Computed values

Task: estimate the LDA result for SrGeTe₂ in R3̄m.
Answer: mean atomic volume 30.0 A^3/atom

Q: What does r2SCAN give for Mn₂Sr₂BaO₈ in R3m?
A: The mean atomic volume is 14.4 A^3/atom.

Task: estimate the PBEsol result for NdNi4Ag in F-43m (remark: doubtful).
Answer: mean atomic volume 13.8 A^3/atom

Q: What does PBEsol give for Ti₂BaKO₆ in Fm3̄m?
A: The computed band-gap energy is 0.00 eV.

Task: estimate the MACE-MPA-0 (machine-learned potential) result for GaZr₂S₄ in P2/m.
Answer: Voigt–Reuss–Hill shear modulus 24.44 GPa, E_VRH 56.33 GPa, Poisson's ratio from the Hill-averaged bulk and shear moduli 0.152, polycrystalline longitudinal elastic wave velocity v_l 3.953 km s⁻¹, transverse sound velocity v_t of the polycrystalline aggregate 2.531 km s⁻¹ and elastic Debye temperature θ_D 288.4 K

Q: What does r2SCAN give for AlAg₅ in P4/mmm?
A: The mean atomic volume is 16.9 A^3/atom.

Q: What does r2SCAN give for IrPt4 in I4/m?
A: The mean atomic volume is 15.1 A^3/atom.

Task: estimate the PBEsol result for PdTi₅ in Cmmm (+3% strain along [100], no Poisson relaxation).
Answer: lowest zone-center optical phonon frequency (negative if imaginary) 49.59 cm^-1

Q: What does PBEsol give for ReRbCl₆ in R3̄ (biaxially strained by -0.5% in the (101̄0) plane)?
A: The lowest zone-center optical phonon frequency (negative if imaginary) is 40.54 cm^-1.

Task: estimate the r2SCAN+SOC result for TaMo₂Si₃ in Amm2.
Answer: mean atomic volume 14.7 A^3/atom

Task: estimate the EAM (force field) result for TaTi2Mo9 in Immm.
Answer: mean atomic volume 16.0 A^3/atom

Q: What does r2SCAN+SOC give for Ir4Cu3 in R3?
A: The mean atomic volume is 13.3 A^3/atom.